Calculated properties

compound  symmetry  case  functional  result
Mg3O8V2Zn  R-3m  -  DFT-PBEsol  maximum atom-resolved spin moment 0.959 μ_B; formation energy referenced to the Fd-3m phases of Mg2VO4 and Zn2VO4 -5.212 meV per atom
epsilon-GaSe  -  substitutional Li on the Se site (Li_Se) (site 1 of 2), sublattice concentration 1/16  r2SCAN+D3(BJ)-ATM  maximum atom-resolved spin moment 0.094 μ_B